{"compound": "LiAg2TaSe4", "space_group": "P-42m", "method": "AM05", "energy of formation [eV per atom]": -0.54}
{"compound": "La2Mn2CSi2", "space_group": "C2/m", "method": "PET-OMat-S (machine-learned potential)", "energy of formation [eV per atom]": -0.57}
{"compound": "Mg2PdAl", "space_group": "P63/mmc", "method": "r2SCAN", "energy of formation [eV per atom]": -0.51}
{"compound": "ReMn2Ga", "space_group": "Fm-3m", "method": "MACE-MPA-0 (machine-learned potential)", "energy of formation [eV per atom]": -0.04}
{"compound": "Hg2Cd3S3Se2", "space_group": "R3m", "method": "PET-OMat-S (machine-learned potential)", "energy of formation [eV per atom]": -0.43}
{"compound": "Co4ZnGaN2", "space_group": "P-6m2", "method": "r2SCAN+rVV10", "energy of formation [eV per atom]": 0.02}
{"compound": "C4H10Br2CuN10", "space_group": "P-1", "method": "r2SCAN", "remark": "doubtful: it includes the strain energy of another functional's geometry", "energy of formation [eV per atom]": -0.07}
{"compound": "beta-plumbic oxide", "space_group": "P42/mnm", "method": "TPSS", "remark": "doubtful: it includes the strain energy of another functional's geometry", "energy of formation [eV per atom]": -0.84, "observed": "formation enthalpy = -277.4 kJ/mol (plattnerite, 298.15 K)"}
{"compound": "CrFe2Si3", "space_group": "Cmmm", "method": "LDA", "remark": "doubtful: it relaxed to a cell whose proportions differ from the given one's by over 8%", "energy of formation [eV per atom]": -0.33}
{"compound": "Nb2Co4Si3", "space_group": "P-3m1", "method": "HSE06", "remark": "doubtful: it includes the strain energy of another functional's geometry", "energy of formation [eV per atom]": 0.00}
{"compound": "TaWSi2C4", "space_group": "P3m1", "method": "PBEsol", "energy of formation [eV per atom]": 0.10}
{"compound": "ZrScGa4", "space_group": "P6/mmm", "method": "HSE06", "remark": "doubtful: it includes the strain energy of another functional's geometry", "energy of formation [eV per atom]": -0.57}
{"compound": "SrInSn4", "space_group": "Immm", "method": "SCAN+rVV10", "energy of formation [eV per atom]": -0.34}
{"compound": "Hf2Mn3Fe", "space_group": "R-3m", "method": "r2SCAN", "energy of formation [eV per atom]": -0.11}
{"compound": "Zr4FeIr3", "space_group": "I4/mmm", "method": "SevenNet-0 (machine-learned potential)", "energy of formation [eV per atom]": -0.66}
{"compound": "Sn2Ge3Se3Te2", "space_group": "R-3m", "method": "mBEEF", "remark": "doubtful: it includes the strain energy of another functional's geometry", "energy of formation [eV per atom]": -0.13}
{"compound": "HfPt4Se7Te3", "space_group": "P3m1", "method": "LDA", "remark": "doubtful: it includes the strain energy of another functional's geometry", "energy of formation [eV per atom]": -0.56}
{"compound": "Sr2IrPt", "space_group": "R3m", "method": "optB86b-vdW", "remark": "doubtful: it includes the strain energy of another functional's geometry", "energy of formation [eV per atom]": -0.43}
{"compound": "SnCdO2", "space_group": "P21/m", "method": "PBEsol", "energy of formation [eV per atom]": -1.16}
{"compound": "PtSiGe", "space_group": "I-4", "method": "TM", "remark": "doubtful: it includes the strain energy of another functional's geometry", "energy of formation [eV per atom]": -0.36}
{"compound": "CaCoPdGe2", "space_group": "I-4m2", "method": "PBEsol", "energy of formation [eV per atom]": -0.58}
{"compound": "AgH2OCl", "space_group": "Pmma", "method": "MACE-MPA-0+D3(BJ) (machine-learned potential)", "energy of formation [eV per atom]": -0.89}
{"compound": "Fe3Ir", "space_group": "P63/mmc", "method": "PBEsol", "energy of formation [eV per atom]": -0.08}
{"compound": "Mg4SSe2Te", "space_group": "Ama2", "method": "PET-OMat-S (machine-learned potential)", "energy of formation [eV per atom]": -1.17}